Ag1 Pt2 Se3 [P-3m1, No. 164], at a temperature of 300 K; r²SCAN; lattice thermal conductivity: 2.1 W/m·K; κ_L (isotopically pure): 2.1 W/m·K; lattice thermal conductivity at a grain size of 100 nm: 1.6 W/m·K; lattice contribution to the thermal diffusivity: 1.1 mm²/s; isochoric volumetric heat capacity: 1.90 MJ/(m³ K); heat-capacity-weighted mean anharmonic linewidth relative to frequency (%): 1.5
Bi1 Cs3 Se3 [P213, No. 198]; r²SCAN+rVV10; max. phonon frequency: 198 cm-1; highest LO phonon frequency at Γ: 198 cm-1; average phonon frequency: 81 cm-1; Θ_D from the first moment of the phonon DOS: 155 K; max. phononic bandgap width: 52 cm-1; E_ZPE: 15.0 meV atom⁻¹